Simulation summary

## zinc-blende InP [F-43m], Cr on In's site, neutral, 3 unpaired electrons
PBEsol results
remark: its small supercell probably lowers the symmetry; rough, as its electronic state depends on the k-points; sensitive to a small gap between the defect's levels
Cr–P bond-stretching force constant (4 nearest P neighbours): 6.0 eV/Å²